First-principles data

compound; case; method; remark; result
amorphous 5:1:6 indium-gallium-zinc oxide; "In atom (bonded to 6 O; 3.68 Å from the defect) at an O vacancy holding one H (charge +1; as H on metal; the missing O was bonded to 1 In and 2 Zn; nearest metals Zn at 1.9 Å, Zn at 2.0 Å, In at 2.3 Å, Zn at 2.8 Å and Zn at 3.1 Å)"; r2SCAN; "not checked against measurements; a learned potential made the glass; includes a lasting rearrangement of the glass; without the cell's charged background, about 0.2 eV higher per unit of positive charge; with the core hole its sign may differ"; "In 1s binding energy shift without final-state effects, relative to the In average in the defect-free film -0.19 eV; change in the atom's initial-state In 1s binding energy on introducing the defect -0.07 eV"
baddeleyite-type HfO₂; Ti_Hf–F_O, O site with Hf coordination number 3 and average bond distance 2.08 Å, supercell moment 1 μB for charge 0, 2 μB for charge -1; HISS; such barriers missed their lab check, and real ones can be far lower; Marcus barrier for conduction-band electron capture by the 0 charge state 0.00 eV